Task: estimate the PBEsol (partly with r2SCAN force constants) + T-matrix and Boltzmann transport result for Fe on Zn's site in ZnInGaO4 [R3m] (ordered model, charge +1, 5 unpaired electrons, no free-carrier scattering, 1e20 defects/cm³) (remark: the same calculation in r2SCAN missed its lab check on dopants that give free carriers; the defect's scattering is probably a little low; leaves out scattering by the defect's spin or reorientation; the real, disordered material conducts heat much less well).
Answer: average phonon-defect scattering rate at 0.5 THz due to force-constant changes only 0.0023 ns⁻¹ and average phonon-defect scattering rate at 1.5 THz due to force-constant changes only 0.40 ns⁻¹

Q: What does transition-state theory on r2SCAN+rVV10 give for an individual Mn atom on an uncovered NiAl(110) substrate (remark: this method missed its lab check on barriers)?
A: The hopping rate per path in the second easiest direction at 25 °C is 280 s⁻¹, the hopping rate per path in the second easiest direction at 100 °C is 28000 s⁻¹, the hopping rate per path in the second easiest direction at 250 °C is 5.5e+06 s⁻¹ and the hopping rate per path in the second easiest direction at 400 °C is 1e+08 s⁻¹.

Q: What does r²SCAN give for an ordered alloy with Y substituting for 1 of 16 Cu atoms in Cu [Fm-3m, #225] (neutral Cu15Y cell of space group Im-3m, uniaxial tension along [110], other stress components relaxed)?
A: The lateral strain ε_lat parallel to [001] at 6.2% axial extension is -6.2 %, the lateral strain ε_lat parallel to [001] at 6.9% axial extension is -6.9 % and the lateral strain ε_lat parallel to [001] at 7.5% axial extension is -7.7 %.

Task: estimate the r2SCAN on HSE06 geometries result for a Ge–Mg defect pair (Ge_Al–Mg_Al) in α-Al2O3 [R-3c, #167] (charge +1, spin 1/2, about C1 symmetry, nucleus: O with 3 Al at 1.85 to 2.22 Å and 1 Mg at 2.01 Å, with the most spin) (remark: HSE06, which gave the structure, may spread the hole too far).
Answer: oxygen-17 quadrupole coupling constant (QCC) -9.62 MHz and ∫(ρ↑ − ρ↓) dV over the atom's Voronoi cell 0.538 electrons

Task: estimate the PBEsol ΔSCF on r2SCAN+rVV10 geometries result for a C atom (in a molecule with no bond to the surface; bonded to 3 H and N; one of 10 alike) of intact adsorbed Ta(NMe2)5 on H-terminated Si(100)-(2×1) (one H per dimer atom) (surface coverage 0.85 nm⁻²) (remark: not checked against measurements).
Answer: C 1s core-level shift vs. C bonded to 3 H and N in gas-phase Ta(NMe2)5 -0.96 eV

Task: estimate the DD-PBE0 on HSE06 geometries result for a Ga–Sc defect pair (Ga_Si–Sc_Si) in 4H-SiC [P63mc, #186] (4H polytype, charge -1, spin 1/2, on the hexagonal site of Si and the quasi-cubic site of Si, about Cs symmetry, nucleus: Si with 4 C at 1.83 to 1.88 Å, 1.83 Å from the atom with the most spin, mean of 2 alike) (remark: the isotropic part lacks core polarization).
Answer: isotropic part of the ²⁹Si hyperfine tensor 24.4 MHz and anisotropic HF interaction constant b for ²⁹Si (defined by A∥ = a + 2b) 0.44 MHz

Task: estimate the r2SCAN+rVV10 result for the reaction CH3* + H* → CH4(g) (recombinative desorption) at two top atoms that face each other across a trough (Al-CH3 and As-H) on otherwise adsorbate-free AlAs(110) (simulation cell of area 1.36 nm²) (remark: this method missed its lab check on barriers).
Answer: activation energy 1.02 eV and reverse activation energy relative to the adsorbed products 1.60 eV

Q: What does HSE06-D3(BJ) give for the band of the O-H stretch of OH bonded to Si (one mode per cell) at the reacting site after the step O-SiMe3* + SiCl4 → O-SiCl3* + SiMe3Cl (earlier: SiMe3(NMe2) binds at O-H and loses NMe2 as HNMe2) on α-cristobalite SiO2(101) with 4.9 single silanols per nm² (1.6 nm² cell) (remark: the product may have lower forms)?
A: The average length of the bonds undergoing the stretching vibration is 0.957 Å.